Cl-precovered Mo(110) (8.9 Cl per nm²) with adsorbed CH3, in-plane cell area 1.12 nm²; RPBE//rev-vdW-DF2 (remark: the same calculation in rev-vdW-DF2 missed its lab check on clean surfaces; the layer rearranges into a higher form than its reference, and a lower one may exist); adsorption energy (negative values indicate binding) -0.15 eV; adsorption energy penalty vs. the clean surface (positive = weaker binding) 1.89 eV
cyclo[C(CO)CHCHCHCH] adsorbed on Ir(100); r²SCAN+rVV10//rev-vdW-DF2 (remark: the same calculation in rev-vdW-DF2 missed its lab check); adsorption energy (negative values indicate binding) -4.58 eV; formation energy w.r.t. H2O(g) + CH4(g) + H2(g) 5.76 eV
BCl3 on fluorinated α-Al2O3(0001), terminal F density 5.1 nm⁻², bridging F density 5.1 nm⁻², molecular adsorption, coverage 0.73 nm⁻²; r²SCAN+rVV10 (remark: not checked against measurements; at best metastable, as a reacted form is lower in r2SCAN+rVV10); E_ads (negative for stable adsorption) -0.51 eV
HCOOH adsorbed on Rh(111) precovered with 1.9 acac per nm², 1.57 nm² cell, acac: acetylacetonate; r²SCAN+rVV10//rev-vdW-DF2 (remark: the same calculation in rev-vdW-DF2 missed its lab check on clean surfaces; the slab's lower magnetic state isn't used); adsorption energy (negative values indicate binding) -1.01 eV
Al/Ru-terminated RuAl(110) with adsorbed CH3F; rev-vdW-DF2 (remark: this method missed its lab check); adsorption energy (negative values indicate binding) -0.27 eV; formation energy w.r.t. CH4(g) + HF(g) + H2(g) 0.84 eV
Cu(P(CH3)3)(acac) adsorbed on Al-terminated θ-CuAl2(001) precovered with 16.4 H per nm², 1.83 nm² cell, acac: acetylacetonate; RPBE//rev-vdW-DF2 (remark: the same calculation in rev-vdW-DF2 missed its lab check on clean surfaces; the surface itself rearranges; a bond is so stretched that an adsorbate may be little more than its pieces; the layer rearranges into a higher form than its reference, and a lower one may exist; an adsorbed state may be short-lived; it may split as it lands; may include a further rebuilding of the surface); adsorption energy (negative values indicate binding) 0.73 eV
CH4 on the Al-terminated (100) surface of NiAl; RPBE//rev-vdW-DF2 (remark: the same calculation in rev-vdW-DF2 missed its lab check); adsorption energy (negative values indicate binding) 0.04 eV
SiH2I2/Si(111):Cl, with each top-layer Si bonded to a single Cl, molecular adsorption, coverage 0.87 nm⁻²; r²SCAN+rVV10 (remark: not checked against measurements); E_ads (negative for stable adsorption) -0.32 eV